Simulation summary

Compound & Symmetry & System & Functional & Remark & Result \\
\hline
(110) WIr surface & P4/mmm & 7.8 Å thick film & DFT (r2SCAN) & - & surface energy 3.69 J/m2 \\
ordered TiV₂Mo₀.₅W₀.₅Si₂ & Cm & - & DFT (PBEsol) & - & density of states within about 0.4 eV of the Fermi level 0.723 states/eV per atom; shear modulus (Hill average) 59.24 GPa; Young's modulus (Hill average) 161.1 GPa; highest zone-centre vibration of the computed cell 401.4 cm⁻¹; energy of mixing from TiV2WSi2 and TiV2MoSi2 in the Amm2 structure 0.139 meV/atom; Poisson's ratio (Hill average) 0.360 \\
MoAlB4 & Immm & C substituting for B, 1 in 16 & hybrid DFT (HSE06) & - & density of states within about 0.4 eV of the Fermi level 0.221 states/eV per atom \\
TaW3SSe7 & P3m1 & neutral Ta-on-W antisite (site 1 of 3), 36-atom cell, from the pure elements & hybrid DFT (HSE06) & doubtful: it includes the strain energy of another functional's geometry & formation energy -0.78 eV \\
WPt2Ni2 & C2/m & neutral H interstitial, 30-atom cell & r2SCAN+rVV10 & - & density of states within about 0.4 eV of the Fermi level 0.737 states/eV per atom \\
AuCu₂Zn & Pmmm & - & DFT-LDA & doubtful: it includes the strain energy of another functional's geometry & formation energy -0.08 eV/atom \\
PtCo₄Ni₃ & Pmm2 & - & DFT (r2SCAN) & - & density of states within about 0.4 eV of the Fermi level 0.938 states/eV per atom; spin polarisation near the Fermi level -70.77 %; largest spin moment on one atom 2.035 μB \\
CsGaO₂ & C2/m & - & DFT (r2SCAN) & doubtful & mean electron effective mass 0.31 m_e \\
VMo₃N₄ & P6̄m2 & neutral H interstitial defect, 32-atom cell, chemical potentials of the pure elements & DFT-LDA & doubtful: it includes the strain energy of another functional's geometry & formation energy 0.74 eV \\
Y5Rh2Pd & Fmmm & neutral Rh interstitial, 32-atom cell, from the pure elements & r2SCAN+rVV10 & - & formation energy -0.45 eV \\
ordered Hf₀.₅Zr₀.₂₅Ti₀.₂₅O₂ & Pm & N dopant on an O site (site 7 of 8), N doping level: 6.25% & DFT (PBEsol) & - & lattice constant a 5.506 Å; lattice constant b 3.272 Å; lattice constant c 6.407 Å; mean distance from the doped site to its 12 nearest neighbours 2.409 Å; change in volume per atom 0.474 % \\
Ni₂AgCuIn₈ & P422 & Co dopant on a Ni site (site 2 of 2), site fraction 1/4 & DFT (r2SCAN) & - & substitution energy 0.74 eV \\
BeHg3Te3S & Pm & - & PET-OMat-S (machine-learned potential) & - & highest zone-centre vibration of the computed cell 472.8 cm⁻¹; energy of mixing from BeHg3Te4 and BeHg3S4 in the Amm2 structure 19.68 meV/atom \\
zinc telluride & P6₄22 & Mo dopant on a Zn site, site fraction 1/12 & hybrid DFT (HSE06) & doubtful: it includes the strain energy of another functional's geometry & substitution energy 2.39 eV \\
ordered Mg₀.₂₅Cd₀.₅Zn₀.₂₅Te & Cm & - & HSEsol & doubtful: it includes the strain energy of another functional's geometry & energy of mixing from Cd3ZnTe4 and Mg3ZnTe4 in the Cm structure 0.376 meV/atom \\
K₂LiSb & Cmcm & neutral Li interstitial, periodic cell with 32 atoms & MS-PBEl & doubtful: the moment doesn't fit the electron count, so bands are partly filled on this k-mesh & calculated widest gap near the Fermi level 1.081 eV; calculated gap between filled and empty levels 0.000 eV \\